Calculated properties

## SiH3 adsorbed on amorphous SiO2 with 4.1 OH per nm², coverage 0.69 per nm², intact
r2SCAN+rVV10 results
remark: one small patch, and a learned potential made the glass; the surface is metastable, as it has a lower form
net Bader charge on the adsorbate: 0.08 e
vacuum level shift on adsorption: -0.01 eV
magnitude of the adsorbate's Hirshfeld spin moment: 0.82 μB

## a-InZnO (In:Zn = 1:1), Zn atom (bonded to 4 O; 2.53 Å from the defect) at interstitial H (charge -1; as a hydroxyl; nearest metals Zn at 2.5 Å, Zn at 2.6 Å, Zn at 2.7 Å, In at 2.8 Å and Zn at 3.0 Å)
HSE06 on r2SCAN geometries results
remark: such values missed their lab check; a learned potential made the glass; it may ionize in a larger cell; metals trap two of the electrons, and in HSE06 such forms are almost never as stable as charge +1; includes a lasting rearrangement of the glass
quadrupole coupling C_Q of ⁶⁷Zn: 17.2 MHz

## clean TiN (100) facet, reaction Ru(dmbd)(CO)3 → Ru(dmbd)(CO)2* + CO* (Ru(dmbd)(CO)3 = tricarbonyl(2,3-dimethylbutadiene)ruthenium) at a full inhibitor layer of butanal (bound by butanal → C4H7O* + ½ H2; 5.6 per nm²), A = 1.78 nm², P = 10 Pa
transition-state theory on r2SCAN+rVV10 results
remark: not checked against measurements; a higher saddle may lie on the way; from a constrained structure, not a true saddle; the inhibitors move aside, over an unknown barrier; the true top may be higher; with estimated vibrations
log10 of the prefactor of the reaction from the adsorbed state in s⁻¹ (250 °C): 11.8
log10 of the rate constant of the reaction from the adsorbed state in s⁻¹ (250 °C): -16.1

## H-terminated Si(001)-(2×1) stepped surface whose SB step edges are rebonded, reaction BH3(g) + H* → BH2* + H2(g) (exchange with a surface group; the two bonds swap partners) at a surface Si atom that is rebonded to a step, 4.73 nm² supercell
rev-vdW-DF2//r2SCAN+rVV10 results
remark: not checked against measurements; a higher saddle may lie on the way; other bonds change too; the saddle covers only a later part of the step
reverse barrier (from the adsorbed products): 0.66 eV

## one added water molecule (whole or as two hydroxyls) in amorphous In-Ga-Zn oxide (In:Ga:Zn = 1:2:1), mean over sites beside voids
HISS results
remark: a learned potential made the glass; not checked against measurements, and a related check on crystals missed
energy as two hydroxyls less that as the whole molecule: -0.53 eV

## tetragonal (P42/nmc) Hf0.5Zr0.5O2 with La on 12.5% of the cation sites, Ce on 6.25% of the cation sites and compensating vacancies on 3.12% of the O sites, stress-free, one quasi-random Hf13Zr13La4Ce2O62 cell
GGA-PBEsol results
remark: the same calculation in r2SCAN+rVV10 missed its lab check; the tetragonal cell is distorted, and is tetragonal only on average
mean static permittivity (at fixed strain): 33.7
lowest principal static permittivity (at fixed strain): 26.4
middle principal static permittivity (at fixed strain): 34.3
highest principal static permittivity (at fixed strain): 40.5

## α-aluminum(III) oxide, Sr incorporated on the Al sublattice, off-centre Sr configuration, q = -1, n_def = 1 × 10^20 cm^-3, phonon–electron scattering omitted, directional avg.
PBEsol (partly with r2SCAN force constants) + T-matrix and Boltzmann transport results
remark: the same calculation in r2SCAN missed its lab check on dopants that give free carriers
lattice thermal conductivity at 300 K (with only the defect's mass change): 30.1 W/(m K)

## clean Ru(0001) surface, HfI4 adsorbed on a full inhibitor layer of trimethoxy(propyl)silane (bound by Si(nPr)(OMe)3 → SiC6H15O3* + ½ H2; 1.9 per nm²), surface cell area 1.57 nm²
r2SCAN+rVV10 results
remark: not checked against measurements
molecular adsorption energy (negative if bound): -0.68 eV

## platinum (Fm-3m), Pd_Pt at the ISF on the (111) plane
r²SCAN results
Bader charge of Pd (on the site nearest the fault plane): 0.17 e
distance from Pd to its nearest atom (on the site nearest the fault plane): 2.787 Å
Bader charge of Pd (far from the fault): 0.17 e
distance from Pd to its nearest atom (far from the fault): 2.784 Å
relaxation volume (far from the fault): -0.5 Å³

## a-InGaZnO (In:Ga:Zn = 3:1:2), In atom (neighbours O at 2.03, 2.24, 2.25 and 2.28 Å; H at 1.74 Å; nearest metal Zn at 2.99 Å; 1.74 Å from the defect) at interstitial H (charge -1; as H on metal; nearest metals In at 1.7 Å, Zn at 2.4 Å, Zn at 2.4 Å, Zn at 2.5 Å and In at 2.8 Å)
HSE06 ΔSCF on r2SCAN geometries results
remark: not checked against measurements; a learned potential made the glass; usually not the lowest form at this charge; without the cell's charged background, about 0.2 eV higher per unit of positive charge
core-level In 3d binding-energy shift (relative to its element's mean in the defect-free film): 0.11 eV

## β-Si3N4(0001) with 6.0 NH2 and 6.0 NH per nm², etch step (*N)2(*NH)Ge(NH2) + HCl(g) → (*N)2(*NH)GeCl + NH3(g) (HCl replacing NH2; Ge in place of the reacting Si atom), 1.50 nm² cell
r2SCAN+rVV10 results
length of the new Ge-Cl bond in the product: 2.20 Å

## glassy Ga2O3, O atom (bonded to 3 Ga at 1.85 to 1.90 Å) (the higher in coupling of 2 such), defect-free, melt-quenched sample 1
LAK on r2SCAN geometries results
remark: such values missed their lab check; a learned potential made the glass
quadrupole coupling C_Q of ¹⁷O: 5.05 MHz

## bare tetragonal SrTiO3(001), SrO-ended, surface Ti atom (bonded to 6 O; 1.9 Å below the surface's top heavy atom; one of 8 alike)
r2SCAN+rVV10 results
remark: the real surface's full reconstruction is left out
shortest bond length Ti-O: 1.92 Å
longest bond length Ti-O: 2.00 Å

## titanium trialuminide (I4/mmm), Na incorporated on the Ti sublattice, chemical potentials bounded by the elemental phases or spontaneous vacancy formation, competing compounds not considered
optB86b-vdW on r2SCAN geometries results
remark: not checked against measurements
solution energy (Ti-rich, Na from bulk Na): 2.75 eV
solution energy (Al-rich, Na from bulk Na): 1.14 eV

## AlCl3 adsorbed on hydroxylated monoclinic HfO2(-111), with 2.3 terminal OH, 2.3 bridging OH and 2.3 H2O per nm², coverage 0.76 per nm², intact
ωB97M-V//r2SCAN+rVV10 results
remark: not checked against measurements; counts from the monomer, though the vapour can be largely dimers; a bond of the surface opens
adsorption energy (negative if bound): -3.04 eV

## HfZrO4 (Pc), Si on Hf's site, an ordered alloy, in its lowest form at each charge
r²SCAN results
remark: not checked against measurements
transition level above valence band (+1/0): 0.37 eV
pressure coefficient of the transition level's height above the valence band (+1/0): 3 meV/GPa
pressure coefficient of the transition level's depth below the conduction band (+1/0): 10 meV/GPa

## single F-for-O substitution in an amorphous oxide with cation composition In:Ga:Zn = 2:2:1, at an O site originally bonded to In at 2.12 Å, Zn at 2.13 Å, In at 2.19 Å, In at 2.25 Å, Fermi level at the conduction band minimum, against ½F2 and ½O2
r²SCAN results
remark: a learned potential made the glass; not checked against measurements; one site in one model
formation energy (charge +1): -1.70 eV

## EI fragmentation LuH + e⁻ → H⁺ + Lu + 2e⁻ in the gas phase
ωB97M-V//ωB97X-D3(BJ) results
remark: not checked against measurements; includes a large, rough spin-orbit shift; an atom's spin-orbit lowering may be too small
thermochemical threshold energy at 0 K: 16.60 eV

## tetragonal (P42/nmc) HfO2 with Ti on 6.25% of the cation sites, clamped to the polar phase's (001) plane at 0% biaxial strain, in its own lowest orientation, one quasi-random Hf30Ti2O64 cell
r²SCAN results
remark: not checked against measurements; the tetragonal cell is distorted, and is tetragonal only on average
shortest edge of the pseudocubic cell: 5.011 Å
middle edge of the pseudocubic cell: 5.098 Å
longest edge of the pseudocubic cell: 5.242 Å

## vapor-phase conversion of Co(CO)3 into CoH(SiHCl2)(CO)3 via SiH2Cl2 oxidative addition
ωB97X-D3(BJ) results
remark: the bond is only partly broken in the product
reaction entropy at 298 K and 1 bar: -158.5 J/(mol K)
zero-point contribution to the reaction enthalpy: 2.9 kJ/mol

## zircon-type hafnium(IV) silicate, P incorporated on the Si sublattice, charge 0, spin 1/2, about C2 symmetry, nucleus: O with 1 P at 1.60 Å and 2 Hf at 2.22 to 2.30 Å, 1.6 Å from the atom with the most spin, mean of 2 alike
r2SCAN on HSE06 geometries results
remark: this charge is never the stable one
quadrupole coupling eQVzz/h of ¹⁷O: -5.79 MHz
net spin on the atom (in its Voronoi cell): 0.023 electrons

## Cu2O(100) with 5.6 bridging OH/nm² (model of native copper oxide), reaction O-[C4H12NSi]* + Hf(NMe2)4 → O-Hf(NMe2)3* + [C4H12NSi]NMe2 (Hf(NMe2)4 = tetrakis(dimethylamido)hafnium) at a full inhibitor layer of bis(dimethylamino)dimethylsilane (bound by SiMe2(NMe2)2 + H* → SiC4H12N* + C2H7N; 1.4 per nm²), surface cell area 1.43 nm²
HSE06-D3(BJ)//r2SCAN+rVV10 results
remark: not checked against measurements; other bonds change too
reaction energy (from the separated reactants to the adsorbed products): -0.05 eV
reaction energy (from the separated reactants to the separated products): -0.57 eV

## gas-phase reaction TaMe5 + H2S → TaMe4(SH) + CH4
CCSD(T)//PBE0-D3(BJ) results
remark: not checked against measurements; the barrier from the reactants' complex may be much higher
activation enthalpy at 298 K (one step, from separated reactants): 22.0 kJ/mol

## amorphous Ta2O5 with 4.7 OH/nm², reaction HfCp(NMe2)3 → Hf(C5H5)(NMe2)2* + NMe2* (HfCp(NMe2)3 = (cyclopentadienyl)tris(dimethylamido)hafnium), surface cell area 1.27 nm²
r2SCAN+rVV10 results
remark: one patch of a glass that a learned potential made; the slab has a lower form
Bader charge of the reacting Ta atom at the transition state: 2.97 e
Bader charge of the reacting O atom at the transition state: -1.28 e
Bader charge of the reacting Hf atom at the transition state: 2.40 e
Bader charge of the reacting N atom at the transition state: -1.25 e

## Ti-doped orthorhombic Pbcn Hf0.5Zr0.5O2 with 6.25% of cation sites doped, coherent with the (001) plane of the polar phase at -3% biaxial strain, in its own most stable orientation, one SQS supercell (Hf15Zr15Ti2O64)
r2SCAN+rVV10 results
effective coordination number of Ti: 5.6
mean bond length of Ti: 1.953 Å
effective coordination number of Hf: 5.8
mean bond length of Hf: 2.067 Å
effective coordination number of Zr: 5.7
mean bond length of Zr: 2.083 Å

## glassy InGaZnO4, In atom (with a share of the trapped electrons; neighbours O at 2.10, 2.12, 2.18 and 2.34 Å; nearest metal In at 2.93 Å; 1.58 Å from the defect) at an O vacancy holding one H (charge -1; as H on metal; the missing O was bonded to 2 In, 1 Ga and 1 Zn; nearest metals In at 1.6 Å, In at 2.0 Å, Zn at 2.2 Å, Ga at 3.3 Å and Ga at 3.4 Å)
r²SCAN results
remark: a learned potential made the glass; metals trap two of the electrons, and in HSE06 such forms are almost never as stable as charge +1
gain of s electrons in the atom's sphere (relative to the same atom without the defect): 0.07

## a-InGaZnO (In:Ga:Zn = 1:3:6), O atom (bonded to 1 In and 3 Zn; 3.40 Å from the defect) at an O vacancy (charge +2; the missing O was bonded to 2 Ga and 2 Zn; nearest metals Zn at 2.4 Å, Ga at 2.4 Å, Zn at 2.5 Å, Ga at 3.0 Å and Zn at 3.1 Å)
LAK on r2SCAN geometries results
remark: such values missed their lab check; a learned potential made the glass
quadrupole coupling C_Q of ¹⁷O: 2.46 MHz

## aluminium arsenide, S incorporated on the As sublattice, charge state +1
HSE results
distance from S to Al (the 4 nearest Al): 2.47 Å
stretching force constant between S and Al (the 4 nearest Al): 2.1 eV/Å²

## gaseous LaCl3(NCMe), name: (acetonitrile)trichlorolanthanum
ωB97X-D3(BJ) results
Hirshfeld charge on the La atom: 0.79 e
Hirshfeld charge on each Cl atom: -0.35 e
Hirshfeld charge on the acetonitrile ligand: 0.27 e

## clean W(110) surface, reaction HfCpCl3 → Hf(C5H5)Cl2* + Cl* (HfCpCl3 = trichloro(cyclopentadienyl)hafnium) at a full inhibitor layer of butanethiol (bound by BuSH → C4H9* + S* + ½ H2; 2.7 per nm²), less one molecule per cell,, A = 1.48 nm², P = 10 Pa
transition-state theory on r2SCAN+rVV10 results
remark: not checked against measurements; the product can fall back, so it assumes a further step that takes 1 s; with estimated vibrations
log10 of the net rate per site in s⁻¹, ignoring competing reactions (150 °C): 0.7
log10 of the net rate per site in s⁻¹, ignoring competing reactions (250 °C): 0.6
log10 of the net rate per site in s⁻¹, ignoring competing reactions (350 °C): 0.0

## clean Mo(110) compared with amorphous SiO2 with an OH density of 4.1 nm⁻², initial uptake of MoCl5 after the inhibitor trichloro(propyl)silane (100 Pa; a full layer wherever it stays), precursor gas at 10 Pa
transition-state theory on optB88-vdW//r2SCAN+rVV10 (no better than guessing on published processes) results
remark: r2SCAN+rVV10 missed its lab check on sticking probabilities; first steps on ideal surfaces, not a film's selectivity; one patch of a glass that a learned potential made; the limits are for a further step that takes 1 s or no time; the slab has a lower form; this approach missed its lab check on selectivity; uptake on Mo(110) is rough; uptake on SiO2 may be too low
lower limit of log10 of the uptake rate on Mo(110) over that on SiO2 (250 °C): -2.3
upper limit of log10 of the uptake rate on Mo(110) over that on SiO2 (250 °C): 0.0

## gaseous Te(OEt)2, name: diethoxotellurium
ωB97M-V without VV10//ωB97X-D3(BJ) results
dipole moment: 0.05 D